ZrTi<sub>5</sub>Ru<sub>6</sub> (Immm, orthorhombic) / DFT-r2SCAN / elastic tensor component C<sub>44</sub> 87.4 GPa / elastic tensor component C<sub>55</sub> 156 GPa / elastic tensor component C<sub>66</sub> 87.5 GPa
Ca<sub>2</sub>IrPdSn<sub>4</sub> (Amm2, orthorhombic) / DFT-r2SCAN / volume-normalized absorption cross section of a small nanosphere in water (400–700 nm) 17 μm²/μm³ / volume-normalized absorption cross section of a small nanosphere in water (700–1350 nm) 7.3 μm²/μm³